Simulation summary

At the PBEsol on HSE06 geometries level, a W–Sc defect pair (W_Hf–Sc_Hf) in m-HfO₂ (charge +2, spin 1/2, about C1 symmetry, nucleus: W with 7 O at 1.85 to 2.25 Å, part of the defect, 3.66 Å from the atom with the most spin) (remark: transition-metal guests' couplings missed their lab check; the isotropic part lacks core polarization) shows an axial hyperfine parameter b for ¹⁸³W (with A∥ = a + 2b) of 0.17 MHz.